1. aluminum and tungsten co-doped tetragonal-phase HfO2 (P42/nmc), at 12.5% and 6.25% of cation sites, respectively, stress-free, one quasi-random Hf26Al4W2O64 cell: r2SCAN+rVV10 (remark: the tetragonal cell is distorted, and is tetragonal only on average) effective coordination of Al atoms 4.5, average length of bonds to Al 1.846 Å, effective coordination of Hf atoms 6.4, average length of bonds to Hf 2.121 Å, effective coordination of W atoms 5.3, average length of bonds to W 1.898 Å
2. layered hexagonal AlN co-doped with 16.7 cat% Ga and 16.7 cat% La, held flat, stress-free, one quasi-random Al32Ga8La8N48 cell: r2SCAN+rVV10 effective coordination of Al atoms 4.0, average length of bonds to Al 1.947 Å, effective coordination of Ga atoms 3.7, average length of bonds to Ga 1.977 Å, effective coordination of La atoms 4.5, average length of bonds to La 2.343 Å
3. layered hexagonal (held flat) AlN with Sr on 12.5% of the cation sites and Zr on 12.5% of the cation sites, stress-free, one quasi-random Al36Sr6Zr6N48 cell: r2SCAN+rVV10 effective coordination of Al atoms 4.4, average length of bonds to Al 1.970 Å, effective coordination of Zr atoms 4.6, average length of bonds to Zr 2.114 Å, effective coordination of Sr atoms 4.8, average length of bonds to Sr 2.408 Å
4. rock salt AlN with Li on 4.17% of the cation sites and P on 4.17% of the cation sites, stress-free, one quasi-random Al44Li2P2N48 cell: r2SCAN+rVV10 effective coordination of Al atoms 5.8, average length of bonds to Al 2.011 Å, effective coordination of P atoms 5.8, average length of bonds to P 1.862 Å, effective coordination of Li atoms 6.0, average length of bonds to Li 2.107 Å
5. layered hexagonal AlN co-doped with 16.7 cat% Mg and 16.7 cat% Hf, held flat, clamped to the wurtzite phase's (0001) plane at +2% biaxial strain, one quasi-random Al32Mg8Hf8N48 cell: r2SCAN+rVV10 effective coordination of Al atoms 3.9, average length of bonds to Al 1.899 Å, effective coordination of Mg atoms 4.4, average length of bonds to Mg 2.044 Å, effective coordination of Hf atoms 4.5, average length of bonds to Hf 2.053 Å
6. layered hexagonal Al0.75Sc0.25N co-doped with 8.33 cat% Zn and 8.33 cat% Hf, held flat, stress-free, one quasi-random Al28Sc12Hf4Zn4N48 cell: r2SCAN+rVV10 effective coordination of Al atoms 4.4, average length of bonds to Al 1.969 Å, effective coordination of Hf atoms 4.7, average length of bonds to Hf 2.082 Å, effective coordination of Sc atoms 4.8, average length of bonds to Sc 2.116 Å
7. zinc blende AlN with As on 2.08% of the anion sites, stress-free, Al48N47As cell: r2SCAN+rVV10 effective coordination of Al atoms 3.9, average length of bonds to Al 1.897 Å, effective coordination of N atoms 4.0, average length of bonds to N 1.896 Å, effective coordination of As atoms 4.0, average length of bonds to As 2.235 Å
8. Al/Si co-doped HfO2 (12.5/6.25 cat.%, antipolar o-phase, Pbca) with 3.12% of its O sites vacant for charge balance, stress-free, one quasi-random Hf26Al4Si2O62 cell: r2SCAN+rVV10 effective coordination of Al atoms 5.4, average length of bonds to Al 1.931 Å, effective coordination of Hf atoms 6.5, average length of bonds to Hf 2.118 Å, effective coordination of Si atoms 4.3, average length of bonds to Si 1.687 Å